Relaxed structures from a DFT study of a free-standing 0.65 nm thick (0001) film of Os (P63/mmc); 3 atomic layers, with 7.7 H atoms/nm² adsorbed in an ordered layer on the top face

They can include metastable forms, forms that only their symmetry keeps from distorting, and reference structures, such as a clean host or a free molecule. Many lattices were held, and may come from another functional.

A film (1 H and 6 Os atoms), relaxed in PBEsol:
7
Lattice="4.1108 2.3734 0 -1.3703 2.3734 0 0 0 19.3" pbc="T T F"
Os 1.388 0.806 7.471
Os 2.727 3.162 7.473
Os -0.001 1.585 9.535
Os 2.745 1.589 9.541
Os 1.336 0.775 11.622
Os 2.772 3.187 11.663
H 2.769 1.602 12.706

A film (1 H and 6 Os atoms), relaxed in PBEsol:
7
Lattice="4.1108 2.3734 0 -1.3703 2.3734 0 0 0 19.3" pbc="T T F"
Os 1.435 0.833 7.551
Os 2.79 3.198 7.553
Os 0.06 1.621 9.624
Os 2.8 1.621 9.619
Os 1.445 0.838 11.703
Os 2.793 3.199 11.732
H 0.015 0.013 12.811

A film (1 H and 6 Os atoms), relaxed in r2SCAN:
7
Lattice="4.1108 2.3734 0 -1.3703 2.3734 0 0 0 19.3" pbc="T T F"
Os 1.437 0.834 7.542
Os 2.788 3.196 7.547
Os 0.061 1.622 9.624
Os 2.8 1.621 9.616
Os 1.45 0.841 11.711
Os 2.792 3.198 11.742
H 0.01 0.01 12.812

A film (1 H and 6 Os atoms), relaxed in PBEsol:
7
Lattice="4.1108 2.3734 0 -1.3703 2.3734 0 0 0 19.3" pbc="T T F"
Os 1.251 0.82 7.519
Os 2.643 3.206 7.508
Os -0.111 1.616 9.585
Os 2.633 1.618 9.581
Os 2.623 3.194 11.649
Os 1.256 0.823 11.684
H 1.274 0.833 13.334

A film (1 H and 6 Os atoms), relaxed in r2SCAN:
7
Lattice="4.1108 2.3734 0 -1.3703 2.3734 0 0 0 19.3" pbc="T T F"
Os 1.251 0.82 7.511
Os 2.643 3.206 7.496
Os -0.113 1.614 9.586
Os 2.635 1.619 9.581
Os 1.257 0.823 11.694
Os 2.624 3.195 11.658
H 1.273 0.832 13.335
